DFT (PBEsol) predicts that the yttrium copper cobalt germanide YCuCoGe2 (I-4m2) has a density of states within about 0.2 eV of the Fermi energy of 0.691 states/eV per atom, a spin polarisation of the electronic states near the Fermi level of -25.12 %, a largest single-site spin moment (m_max) of 0.511 μ_B, a magnetocrystalline anisotropy energy (positive for an easy axis) of 0.041 meV/atom, a uniaxial magnetocrystalline anisotropy constant Ku (positive for easy axis) of 0.417 MJ/m³ and an orbital moment m_orb of the most strongly magnetic element of 0.072 μ_B.
DFT-LDA gives intermetallic Zr2Sn (P63/mmc) a density of states within about 0.2 eV of the Fermi energy of 0.498 states/eV per atom.
DFT (PBEsol) gives the tantalum molybdenum carbide Ta4Mo2C3 (P3m1) (remark: doubtful: the average over energy may be far from the value at the Fermi level itself, and can even change the other way) a density of states within about 0.2 eV of the Fermi energy of 0.344 states/eV per atom.
DFT (PBEsol) gives intermetallic La2CoAg (P2/m) a density of states within about 0.2 eV of the Fermi energy of 0.908 states/eV per atom, an average electron speed at the Fermi level of 3.547 10⁵ m/s and a relative energy E_rel (reference: P21/m structure) of 55.63 meV/atom.
BEEF-vdW gives intermetallic Ta2W3Ga (Cmmm) a density of states within about 0.2 eV of the Fermi energy of 0.648 states/eV per atom.
r2SCAN meta-GGA predicts that intermetallic TiNb2Cd (P42/mmc) has a density of states within about 0.2 eV of the Fermi energy of 1.271 states/eV per atom.
WC gives the barium platinum silicide BaPtSi3 (I4mm) (-4.5% biaxial strain in the (001) plane, other dimensions held) a density of states within about 0.2 eV of the Fermi energy of 0.283 states/eV per atom, a strain energy per atom of 64.84 meV/atom and a mean biaxial stress (tension positive) of -13.18 GPa.
r2SCAN+rVV10 predicts that intermetallic W6NiGa (Pm-3) has a density of states within about 0.2 eV of the Fermi energy of 0.521 states/eV per atom.
r2SCAN-L gives Sc2TeS (P4/mmm) a density of states within about 0.2 eV of the Fermi energy of 0.710 states/eV per atom and an average electron speed at the Fermi level of 5.294 10⁵ m/s.
DFT-LDA predicts that the molybdenum telluride MoTe2 (P63mc) (on the lattice of ZrTe2) has a density of states within about 0.2 eV of the Fermi energy of 0.708 states/eV per atom.
SCAN+rVV10 gives intermetallic NbIr2Co (P4/mmm) a density of states within about 0.2 eV of the Fermi energy of 0.413 states/eV per atom and an average electron speed at the Fermi level of 5.357 10⁵ m/s.
MN15-L gives Hf3W (Immm) (on the lattice of Ta3W) a density of states within about 0.2 eV of the Fermi energy of 1.005 states/eV per atom and an average electron speed at the Fermi level of 4.226 10⁵ m/s.
HSE06 hybrid DFT gives intermetallic CoCuIn (I4mm) (at 4 GPa) a density of states within about 0.2 eV of the Fermi energy of 0.260 states/eV per atom and an average electron speed at the Fermi level of 8.046 10⁵ m/s.
WC gives intermetallic Sc3Sn (Pm-3m) a density of states within about 0.2 eV of the Fermi energy of 2.053 states/eV per atom and an average electron speed at the Fermi level of 1.890 10⁵ m/s.
mTASK gives Sn4ZnTe5 (I4/mmm) a density of states within about 0.2 eV of the Fermi energy of 0.041 states/eV per atom.
DFT-LDA gives intermetallic AuCu3Sn4 (C2/m) a density of states within about 0.2 eV of the Fermi energy of 0.321 states/eV per atom.
GFN1-xTB (tight binding) gives Ge9Sn (I-4) (+1.6% biaxial strain in the (001) plane) a density of states within about 0.2 eV of the Fermi energy of 0.022 states/eV per atom, a strain energy per atom of 3.963 meV/atom and a mean biaxial stress (tension positive) of 1.556 GPa.
DFT (PBEsol) gives InGa2 (I4/mmm) (on the lattice of InSn2) a density of states within about 0.2 eV of the Fermi energy of 0.509 states/eV per atom, an average electron speed at the Fermi level of 8.876 10⁵ m/s, a C11 of 16.49 GPa, a C12 of 1.87 GPa, a C13 of 5.73 GPa and a C33 of 4.19 GPa.
DFT (PBEsol) gives Zr3NiO (Cmcm) (-2% biaxial strain in the (001) plane) a density of states within about 0.2 eV of the Fermi energy of 0.634 states/eV per atom, a strain energy per atom of 13.15 meV/atom and a mean biaxial stress (tension positive) of -6.792 GPa.
DFT (PBEsol) gives intermetallic AgPtAu6 (I4/mmm) (+2.25% biaxial strain in the (110) plane, other dimensions held) (remark: doubtful) a density of states within about 0.2 eV of the Fermi energy of 0.318 states/eV per atom and a strain energy per atom of 17.94 meV/atom.
r2SCAN meta-GGA predicts that intermetallic Ti5Ta (P-62m) (+1.2% uniaxial strain along [0001]) has a density of states within about 0.2 eV of the Fermi energy of 1.355 states/eV per atom, a strain energy per atom of 1.479 meV/atom and a σ_uniaxial (tensile > 0) of 2.045 GPa.
GAM gives SrAu3Ga (P4/nmm) a density of states within about 0.2 eV of the Fermi energy of 0.287 states/eV per atom.
BEEF-vdW gives intermetallic Fe2Sn (P63/mmc) a density of states within about 0.2 eV of the Fermi energy of 0.936 states/eV per atom, a spin polarisation of the electronic states near the Fermi level of -57.87 % and a largest single-site spin moment (m_max) of 2.517 μ_B.
DFT (PBEsol) predicts that the silver copper sulfide Ag2CuS2 (P21/c) (at 8 GPa) has a density of states within about 0.2 eV of the Fermi energy of 0.380 states/eV per atom.